Computed values

## Th2KS4Cl in No. 140
HSE06+D3 results
net spin moment: 0.00 μB per atom

## CrFeF6 in No. 225
r²SCAN+U results
largest site-resolved magnetic moment: 4.10 μB
magnetic polarization J: 0.00 T
energy advantage of parallel spin alignment over the best alternative arrangement: -6 meV per magnetic atom

## SrNaSb in No. 189
DFT-PBE results
ρ: 3.98 g/cm3
decomposition energy ΔE_d (compound minus competing phases): -77 meV per atom
atomization energy per atom: 2.64 eV atom⁻¹

## BeCN2 in No. 67
DFT-r2SCAN results
cell volume per atom: 11.6 A^3/atom

## PbGeF6 in No. 148
DFT-r2SCAN results
cell volume per atom: 12.6 A^3/atom

## Pd3SeS3Cl2 in No. 8
r²SCAN+rVV10 results
formation energy per atom: -0.45 eV atom⁻¹

## NdLiO2 in No. 123
PBEsol, harmonic results
lowest Γ-point optical phonon frequency (PBEsol, negative if imaginary): -271 cm-1
GGA-PBEsol frequency of the top Gamma-point phonon excluding the LO shift: 507 cm-1
lowest cell-doubling zone-boundary phonon frequency from PBEsol (imaginary frequencies given as negative): -148 cm-1
PBEsol minimum phonon frequency ω_min (negative if imaginary, otherwise set to 0): -271 cm-1
upper edge of the PBEsol phonon spectrum: 633 cm-1

## platinic oxide in No. 162
HSE06+D3 results
net spin moment: 0.00 μB per atom

## UAgF6 in No. 132
r²SCAN+U results
largest site-resolved magnetic moment: 0.89 μB
magnetic polarization J: 0.00 T
energy advantage of parallel spin alignment over the best alternative arrangement: -2.3 meV per magnetic atom

## Be2PrSi2 in No. 139
DFT-PBE results
G: 33 GPa
Young's modulus (Y): 88 GPa

## ThMnNi4 in Cccm
DFT-r2SCAN results
cell volume per atom: 14.5 A^3/atom

## Na2BeSi5O12 in C2221
DFT-r2SCAN results
cell volume per atom: 12.8 A^3/atom

## SrB2C6 in No. 191, temperature: 300
scattering in proportion to the density of states in r²SCAN with spin-orbit coupling results
Seebeck coefficient α (no doping, 300 K, 1/τ ∝ DOS): 6 μV/K

## Ni3PbO6 in No. 146
r²SCAN+U results
largest site-resolved magnetic moment: 1.69 μB
magnetic polarization J: 0.00 T
energy advantage of parallel spin alignment over the best alternative arrangement: -2 meV per magnetic atom

## octalithium plumbate in No. 148
DFT-PBE results
formation energy per atom: -1.70 eV atom⁻¹

## AlMn2RbO6 in No. 148
r²SCAN+rVV10 results
remark: the magnetic order is undecided
net spin moment: 0.60 μB per atom

## Na2TeBr6 in P-31m
DFT-HSE06 results
calculated band gap: 2.98 eV

## gallium(III) fluoride in No. 140
r²SCAN+U results
net spin moment: 0.00 μB per atom

## SrOs2O6 in R32
DFT-r2SCAN results
decomposition energy ΔE_d (compound minus competing phases): 88 meV per atom

## CuPt in No. 221
DFT-r2SCAN results
ρ: 16.05 g/cm3
decomposition energy ΔE_d (compound minus competing phases): 60 meV per atom
atomization energy per atom: 4.91 eV atom⁻¹
density of states at the Fermi level: 1.16 per eV per atom
experiment: CuPt (hongshiite, R-3m): density 15.75 g/cm³

## Ir3Th2Si5 in No. 72
DFT-PBE results
ρ: 11.22 g/cm3
decomposition energy ΔE_d (compound minus competing phases): -44 meV per atom
atomization energy per atom: 6.74 eV atom⁻¹
density of states at the Fermi level: 0.24 per eV per atom

## A15 AuZr3
DFT-r2SCAN results
net spin moment: 0.00 μB per atom

## VCrLa2O6 in No. 14
DFT-r2SCAN results
ρ: 6.65 g/cm3
decomposition energy ΔE_d (compound minus competing phases): 2 meV per atom
atomization energy per atom: 6.54 eV atom⁻¹

## TiCaN2 in No. 122
HSEsol results
calculated smallest direct band-gap energy E_g,dir: 3.82 eV
ρ: 3.46 g/cm3

## SnPd2Ba2 in No. 43
DFT-r2SCAN results
net spin moment: 0.00 μB per atom

## SrHgCd in P-6m2
DFT-r2SCAN results
cell volume per atom: 29.0 A^3/atom

## HfFeO3 in No. 62
r²SCAN+U results
calculated band gap: 3.04 eV

## MoVF6 in No. 123
r²SCAN+U+rVV10 results
largest site-resolved magnetic moment: 1.65 μB
magnetic polarization J: 0.00 T
energy advantage of parallel spin alignment over the best alternative arrangement: -59.9 meV per magnetic atom

## Dy3NiAl3Si2 in P-62m
DFT-PBE results
formation energy per atom: -0.72 eV atom⁻¹

## Nd2BC in No. 12
r²SCAN+rVV10 results
ρ: 5.94 g/cm3
decomposition energy ΔE_d (compound minus competing phases): -13 meV per atom
density of states at the Fermi level: 0.56 per eV per atom

## FeMnBr4 in No. 18
r²SCAN+U+rVV10 results
maximum altermagnetic spin splitting: 0.33 eV
average altermagnetic spin splitting: 0.046 eV
energy of the lowest non-altermagnetic order relative to the lowest altermagnetic order: 6.0 meV per magnetic atom

## AuAsO4 in C2/c
DFT-PBE results
calculated band gap: 1.84 eV